K2Hf2BrCl5 (Amm2) / MACE-MPA-0 (machine-learned potential) (remark: doubtful: the cell and its end members may not have kept one structure) / mixing enthalpy with respect to P63/mmc KHfCl3 and P63/mmc KHfBr3: -16.02 meV/atom
Ti6In2N (P4/mmm), Sn substituting for Ti (14-fold site), 16.7% Sn / r²SCAN / electronic density of states near the Fermi level (within about 0.4 eV): 0.987 states/eV per atom
Ti5Co3 (P4/mmm, No. 123), substitutional hafnium impurity at the titanium site (HfTi) (site 1 of 3), substituted fraction x = 1/20 / r²SCAN / electronic density of states near the Fermi level (within about 0.4 eV): 0.754 states/eV per atom / DOS spin polarization near EF: 18.10 % / net magnetic moment of the simulation cell (spin only): 7.87 Bohr magnetons / largest local magnetic moment (spin contribution): 1.346 Bohr magnetons
Pb4SSe3 (P21/m, No. 11) / r²SCAN (remark: doubtful) / hole eff. mass (directional harmonic avg.): 0.140 m₀
Zr2MoGe2 (P4/mbm) / LDA / electronic density of states near the Fermi level (within about 0.4 eV): 0.382 states/eV per atom
NbIrPb (F-43m, No. 216) / SevenNet-0 (machine-learned potential) / bulk modulus K: 141 GPa
Zr3SnN (Cmcm, No. 63), (100) surface, slab thickness = 3.4 Å / r²SCAN / electronic density of states near the Fermi level (within about 0.2 eV): 0.694 states/eV per atom
Pd2Cd5In (P3m1, No. 156) / N12 / ΔEf: -0.2 eV per atom
NiZn2O4 (Imma), neutral O vacancy (next to 2 Ni and 2 Zn), 28-atom cell / HSE / electronic density of states near the Fermi level (within about 0.4 eV): 0.016 states/eV per atom / net magnetic moment of the simulation cell (spin only): 2 Bohr magnetons / largest local magnetic moment (spin contribution): 0.802 Bohr magnetons
Ga5PAs2Sb2 (I-4m2, No. 119), (100) surface, slab thickness = 6.2 Å / HSE / ionization potential (IP): 5.0 eV
TaPt (Pmma, No. 51), (001) surface, slab thickness = 19.9 Å / r²SCAN / surface energy: 2.5 J m⁻²
Sr3RhIn3Sn2 (P31m, No. 157), neutral tin monovacancy (VSn), supercell size: 27 atoms / rev-vdW-DF2 (remark: doubtful: the average over energy may be far from the value at the Fermi level itself, and can even change the other way) / electronic density of states near the Fermi level (within about 0.4 eV): 0.564 states/eV per atom